crystal, symmetry, system, functional, remark, result
cubic SrTiO3, Pm-3m, Nb on Sr's site, HSE06, less sure for a partly filled d or f shell; the host's gap is unsure, (+2/+3) CTL above the VBM 2.76 eV; (+2/+3) CTL below the CBM 0.57 eV; (+1/+2) CTL above the VBM 3.31 eV; (+1/+2) CTL below the CBM 0.02 eV
"interstitial Ir atom in amorphous hydrogenated silicon carbonitride, a-SiCN:H, containing 21 at.% H", -, mean over cells' lowest sites, r²SCAN, not checked against measurements; the glass is a bond-switching model; the guest binds to a flaw of the glass in some cells; an electronic state is unsure; inside a band, (+2/+3) CTL above the VBM -0.21 eV; (+1/+2) CTL above the VBM -0.17 eV
o-hafnium dioxide, Pca2₁, "N on the O site, on the O site with 3 Hf neighbours at a mean 2.10 Å, net spin 1 μB at charge +4 and 0 μB at charge +3", HISS, it has rearranged away from the named sites; one charge is never the lowest (negative U); this method missed its lab check, (+3/+4) CTL above the VBM 1.41 eV; (+3/+4) CTL below the CBM 5.56 eV
zincblende zinc(II) sulfide, F4̄3m, Br on the S site, r²SCAN with HSE06 band edges + a hydrogenic model with r²SCAN's band mass, the host's gap may be too narrow; this method missed its lab check, (0/+1) CTL above the VBM 3.34 eV; (0/+1) CTL below the CBM 0.04 eV
F-adatom defect on free-standing monolayer GeSe in the puckered phase, -, -, r²SCAN+rVV10, such values missed their lab check, (−1/+1) CTL above the VBM 0.52 eV; (−1/+1) CTL below the CBM 1.09 eV; (+1/-1) charge transition level relative to the vacuum level -4.47 eV
rhombohedral barium titanium oxide, -, Cr on the Ba site, HSE06, less sure for a partly filled d or f shell; a charge may not be stable; the host's gap is unsure; this method missed its lab check, (+3/+4) CTL above the VBM 0.17 eV
rhombohedral lanthanum aluminum oxide, -, "Sc on the Al site, net spin 1 μB at charge +1 and 0 μB at charge 0", HISS, this method missed its lab check, (0/+1) CTL above the VBM 0.47 eV; (0/+1) CTL below the CBM 5.69 eV
orthorhombic antimony(III) selenide, Pnma, F interstitial, DD-RSH-CAM, a lower state may be missing; this method missed its lab check, (−1/+1) CTL above the VBM 0.40 eV; (−1/+1) CTL below the CBM 0.97 eV